Simulation summary

According to r2SCAN meta-GGA, interstitial Br (Brᵢ) diffusion in Ni₂Si (Pnma, no. 62) (at rest: Br in a Si site, Si expelled, highest 3D-diffusion saddle, Br neighbours 7 Ni, 2 Si, host Si and Ni off lattice sites) has a shortest Br-Ni interatomic distance of 2.23 Å, a shortest Br-Si interatomic distance of 2.46 Å, an off-center displacement of Br from the vacancy at the nearest ideal Si site of 0.57 Å and a Br displacement from the center of the nearest Ni vacancy of 2.8 Å.